harmonic transition-state theory on RPBE//rev-vdW-DF2 gives the reaction Rh(cod)(Cp)* → Rh(cod)* + (Cp)* on Rh(111) precovered with 7.6 O per nm² (1.57 nm² cell, cod: 1,5-cyclooctadiene) (remark: the layer rearranges into a higher form than its reference, and a lower one may exist; the layer has a lower arrangement that the search missed; the search may have missed a lower arrangement of the layer; the path may rise further; only an estimate, as no saddle converged; may be too fast, as any rise to the separated fragments isn't counted; the reactant is unbound in this method, so this means little) a log10 of the forward rate constant in s⁻¹ at 200 °C of 4.0, a log10 of the forward rate constant in s⁻¹ at 300 °C of 5.6 and a log10 of the forward rate constant in s⁻¹ at 400 °C of 6.8.
harmonic transition-state theory on optB88-vdW//rev-vdW-DF2 gives RuH2(PF3)4(ads) → RuH2(PF3)3(ads) + PF3(ads) on O-covered Ru(0001), initial O coverage 7.5 atoms nm⁻² (simulation cell of 1.59 nm² in the surface plane) (remark: the same calculation in rev-vdW-DF2 missed its lab check on clean surfaces' barriers; an adsorbed state may be short-lived; it may split as it lands; an earlier saddle may be higher; may be too fast, as any rise to the separated fragments isn't counted; further bonds break past the saddle) a log10 of the forward rate constant in s⁻¹ at 200 °C of 10.1, a log10 of the forward rate constant in s⁻¹ at 300 °C of 10.5 and a log10 of the forward rate constant in s⁻¹ at 400 °C of 10.8.
harmonic transition-state theory on optB88-vdW//rev-vdW-DF2 gives the reaction CH2CCHC* → CH2C* + CHC* on Ir(111) precovered with 3.9 C per nm² (1.03 nm² cell) (remark: the same calculation in rev-vdW-DF2 missed its lab check on clean surfaces' barriers; the layer rearranges into a higher form than its reference, and a lower one may exist; the search may have missed a lower arrangement of the layer) a log10 of the forward rate constant in s⁻¹ at 200 °C of -3.0, a log10 of the forward rate constant in s⁻¹ at 300 °C of 0.0, a log10 of the forward rate constant in s⁻¹ at 400 °C of 2.1 and a 300 °C reverse rate constant per site at unit coverages, log10(k/s⁻¹) of 4.1.
harmonic transition-state theory on rev-vdW-DF2 gives the bond-breaking step MoO2I2* → MoO2I* + I* on boron-precovered molybdenum (321), 16.2 B nm⁻² (simulation cell of 1.11 nm² in the surface plane) (remark: this method missed its lab check on clean surfaces' barriers; it may split as it lands; the search may have missed a lower arrangement of the layer; no saddle was found on the path; may be too fast, as any rise to the separated fragments isn't counted) a log10 of the forward rate constant in s⁻¹ at 200 °C of 11.8, a log10 of the forward rate constant in s⁻¹ at 300 °C of 12.2 and a log10 of the forward rate constant in s⁻¹ at 400 °C of 12.4.